Simulation summary

crystal & symmetry & case & functional & remark & IP [eV] & expt. \\
\hline
delafossite AgLuO₂ (011̄2) & R3̄m & - & r2SCAN & - & 5.30 & - \\
CaO (101̄0) & P6₃/mmc & - & r2SCAN & - & 4.42 & - \\
VKO₃ (1 2 0) & Pbcm & - & r2SCAN+rVV10 & - & 7.20 & - \\
Al₂ZnSiN₄ (1 0 2) & I4̄2m & - & r2SCAN & - & 5.38 & - \\
ZnBe3Te4 & I-42m & (102) surface & r2SCAN & - & 5.52 & - \\
Be₂ZnN₂ (1 1 0) & Cmc2₁ & - & r2SCAN & - & 6.12 & - \\
Ga₂Pt₂O₇ (1 0 0) & C2/m & - & r2SCAN & - & 7.20 & - \\
Ta₂PaB₃O₁₂ (1 1 1) & C2/c & - & r2SCAN & - & 7.32 & - \\
BaCsSb (0 0 1) & P4/nmm & - & r2SCAN & - & 2.27 & - \\
SnO (101̄0) & P31c & - & r2SCAN+rVV10 & - & 4.87 & SnO (P4/nmm): ionisation energy = 4.65 eV (film, p-type, measured in air, photoelectron spectroscopy in air) \\
Zn₂AgBO₄ (1 0 2) & I4̄2m & - & r2SCAN & - & 5.82 & - \\
CuSr₂O₂Cl (101̄4) & R3̄m & - & r2SCAN+rVV10 & - & 3.70 & - \\
B6O7N5H11 & P-1 & (010) surface & r2SCAN+rVV10 & - & 6.49 & - \\
CdZnO2 & Pna21 & (100) surface & r2SCAN & - & 5.64 & - \\
CdMgS₂ (1 1 2) & P4̄m2 & - & r2SCAN & - & 6.51 & - \\
AlGaCa₂O₅ (0 1 0) & Ima2 & - & r2SCAN & - & 6.06 & - \\
SnZnCs₂Te₄ (0 0 1) & C2/c & - & r2SCAN+rVV10 & - & 4.24 & - \\
CoZnS₂ (1 0 2) & I4̄2d & - & r2SCAN & - & 5.65 & - \\
ScCuPbS₃ (0 1 0) & Cmcm & - & r2SCAN & - & 4.06 & - \\
BaCa2PN & P63/mmc & (10-10) surface & r2SCAN & - & 2.37 & - \\
RhKSe₂ (101̄4) & R3̄m & - & r2SCAN+rVV10 & - & 4.14 & - \\
PSe (1 0 0) & P2₁/c & - & r2SCAN+rVV10 & - & 5.66 & - \\
ScDySe₃ (1 2 1) & Pnma & - & r2SCAN & 4f levels left out & 5.93 & - \\
Sn₂CaSrO₆ (1 0 3) & Pmmn & - & r2SCAN & - & 4.79 & - \\
Ca6N3IBr2 & P-3m1 & (0001) surface & r2SCAN & - & 5.60 & - \\
Sb₂TeO₈ (1 0 0) & P2₁/c & - & r2SCAN & - & 7.48 & - \\
Ta₄Cu₂O₁₁ (1 0 1̄) & C2/c & - & r2SCAN+U & - & 6.09 & - \\
cubic TiBaO₃ (2 1 1) & - & - & r2SCAN & - & 6.16 & - \\
AgSi₂P₃ (1 0 0) & Cmc2₁ & - & r2SCAN & - & 4.91 & - \\
Be₄MgSe₅ (0 0 1) & P2₁ & - & r2SCAN+rVV10 & - & 6.45 & - \\
Ca₅Sb₂Te₂ (1 0 0) & Cmce & - & r2SCAN+rVV10 & - & 3.85 & - \\
InAgS₂ (1 0 0) & P4₁2₁2 & - & r2SCAN & - & 5.99 & - \\